When Mg₄CuGa (I422, No. 97) ((110) biaxial strain, ε = +1.6%) is calculated with r2SCAN-L, the electronic density of states near the Fermi level (within about 0.2 eV) is 0.355 states/eV per atom.

We ran rVV10 on HfGeSn₂Se₈ (P1̄, No. 2) and found that its electronic density of states near the Fermi level (within about 0.4 eV) is 0.524 states/eV per atom.